First-principles data

Task: estimate the DFT-LDA result for Sn2S3Se in Cm (Cm order with 42% unlike pairs) (remark: doubtful: it includes the strain energy of another functional's geometry).
Answer: energy per atom referenced to the Cm-ordered phase with 33% unlike pairs 0.083 meV atom⁻¹